Compound; Symmetry; System; Theory; Result; measured
Rb3InBr4; I4/mmm, no. 139; -; HSE; "theoretical least direct gap 3.33 eV; theoretical band gap with spin-orbit coupling 3.22 eV"; -
thortveitite-type Zn2P2O7; -; -; HSE; theoretical band gap 5.94 eV; -
Sc8Ni3; C2/m; -; r²SCAN; "mean Bader basin volume (Sc) 14.1 Å³; mean Bader basin volume (Ni) 33.9 Å³"; -
Na2AgAsO4; Pmn2_1, no. 31; -; r²SCAN; "field gradient Vzz (As) -1.09 ×10²¹ V/m²; field gradient's asymmetry (As) 0.70; quadrupole coupling size (As) 8.21 MHz; highest NQR line (As) 4.43 MHz"; -
NaTlFe2Cl8; C2/m; -; r2SCAN+U+rVV10; "hole mass (at 16° from [10−1]) 7.2 m_e; hole mass (along b) 9.2 m_e; hole mass (at 21° from [101]) 21 m_e"; -
La4RhSe2S; P2/m; -; r2SCAN+rVV10; "colour CIELAB (L*) 59; colour CIELAB (a*) 8; colour CIELAB (b*) -9; colour CIELAB (C*) 12"; -
MoSb; P4/nmm; 121Sb Mössbauer spectrum; r2SCAN+rVV10; "isomer shift against InSb (Sb) -2.28 mm/s; quadrupole coupling (Sb) 6.44 mm/s; field gradient Vzz (Sb) -14.7 ×10²¹ V/m²; field gradient's asymmetry (Sb) 0.00"; -
Fr2(NO2)(NO3); Ima2, no. 46; -; r²SCAN; distance to the next valence band 0.00 eV; -
LaPd4CuIn2; R-3m, no. 166; -; r²SCAN; "elastic constant (C11) 149 GPa; elastic constant (C12) 110 GPa; elastic constant (C13) 79.1 GPa; elastic constant (C33) 113 GPa; elastic constant (C44) 15.3 GPa; elastic constant (C14) -11.5 GPa"; -
SrMg2Al; Cmcm, no. 63; -; r²SCAN; "permittivity at 633 nm (ε1) -14; permittivity at 633 nm (ε2) 28"; -
γ-CuBr; -; -; r²SCAN; "electron density of states mass 0.20 m_e; effective density of conduction states at 300 K 2.2e+18 per cm³; hole mass 1.3 m_e; hole density of states mass 3.4 m_e; effective density of valence states at 300 K 1.6e+20 per cm³; distance to the next valence band 0.00 eV"; hole mass 1.4 m_e (from emission band temperature shift, exciton-electron collision emission)
GdI; R-3m; 155Gd Mössbauer spectrum; r2SCAN+rVV10; "isomer shift against a source in SmPd3 (Gd) 0.41 mm/s; quadrupole coupling (Gd) -2.38 mm/s; field gradient Vzz (Gd) -5.40 ×10²¹ V/m²; field gradient's asymmetry (Gd) 0.00"; -
Sc2PdSi3; Fmmm, no. 69; -; r²SCAN; mean interband ε2 from 800 to 2500 nm 22; -
Na2HfSi4O11; C2/c, no. 15; -; r2SCAN shifted to the HSE06 gap; "refractive index at long wavelengths 1.59; electronic permittivity 2.53; refractive index at 589 nm 1.60; birefringence at long wavelengths 0.015; birefringence at 589 nm 0.016; Abbe number 66"; -
Mn23C6; Fm-3m, no. 225; -; r²SCAN; "shear modulus 107 GPa; Young's modulus 261 GPa; Poisson ratio 0.22; density 7.34 g/cm³; hydrostatic bulk modulus 156 GPa; universal anisotropy index 0.00"; density 7.53 g/cm³ (X-ray density)
Ru2Rh; Cmcm, no. 63; -; r²SCAN; "field gradient Vzz (Rh) 0.68 ×10²¹ V/m²; field gradient's asymmetry (Rh) 0.55"; -
LiMnP3O9; P212121; -; HSE; theoretical band gap 5.84 eV; -
CuNb(PO4)2; P2_1/m, no. 11; -; r²SCAN; "electron density of states mass 9.7 m_e; effective density of conduction states at 300 K 7.5e+20 per cm³; distance to the next conduction band 0.00 eV; hole mass 4.1 m_e; hole density of states mass 8.1 m_e; effective density of valence states at 300 K 5.8e+20 per cm³"; -
ferroelectric RbH2PO4; Fdd2, no. 43; -; r²SCAN; "quadrupole coupling size (H) 0.131 MHz; highest NQR line (H) 0.103 MHz; field gradient Vzz (P) -4.01 ×10²¹ V/m²; field gradient's asymmetry (P) 0.54"; -
PtCuSb4; P2_1/c, no. 14; -; r²SCAN; "mean Bader basin volume (Pt) 22.8 Å³; mean Bader basin volume (Cu) 14.9 Å³; mean Bader basin volume (Sb) 24.7 Å³"; -
K2AgUCl8; P2/m, no. 10; -; r2SCAN+U; electron mass (along [101]) 3.3 m_e; -
YScNi; C2/m; -; r²SCAN; "plasma frequency 2.69 eV; rms Fermi velocity 2.78 ×10⁵ m/s; resistivity times mean free path 20.0 ×10⁻¹⁶ Ω m²; lowest plasma frequency 2.29 eV; highest plasma frequency 3.05 eV; resistivity times mean free path along best axis 15.9 ×10⁻¹⁶ Ω m²"; -
TaV5Sn2; P-4m2; -; r²SCAN; "electrons per atom (filled shells, Sn 5p) 3.2; band centre from the Fermi level (filled shells, Sn 5p) -3.44 eV"; -
Mg2PdPt; Cmmm, no. 65; -; r²SCAN; states at Fermi level with spin-orbit coupling 0.21 per eV per atom; -
Sn4TeS3; Pm, no. 6; -; r2SCAN+rVV10; volume 26.8 Å³/atom; -
Rb3CaNp2O9; P3m1, no. 156; -; r2SCAN+U; "field gradient Vzz (Ca) -0.35 ×10²¹ V/m²; field gradient's asymmetry (Ca) 0.00; quadrupole coupling size (Ca) 0.341 MHz; highest NQR line (Ca) 0.073 MHz"; -
Cs2ScTe3; Cmcm, no. 63; -; r2SCAN+rVV10; "mean Bader charge (Cs) 0.77 e; mean Bader charge (Sc) 1.64 e; mean Bader charge (Te) -1.06 e"; -
Ca5Hg3; I4/mcm, no. 140; -; r²SCAN; "elastic constant (C11) 38.6 GPa; elastic constant (C12) 31.2 GPa; elastic constant (C13) 28.6 GPa; elastic constant (C33) 33.9 GPa; elastic constant (C44) 16.6 GPa; elastic constant (C66) 15.5 GPa"; -
Na2YMnO4; C2/c, no. 15; -; HSE; theoretical least direct gap 3.90 eV; -
Mg3Zn2Ga2; Immm, no. 71; -; r²SCAN; bulk modulus 59 GPa; -
CsSO3Cl; P2_1/c, no. 14; -; r²SCAN; "electron mass (at 16° from the normal to the bc plane) 1.8 m_e; electron mass (along b) 3.4 m_e; electron mass (at 16° from c) 12 m_e"; -
CaLa12Ni6; Im-3, no. 204; -; r²SCAN; net magnetic moment 0.09 μB/atom; -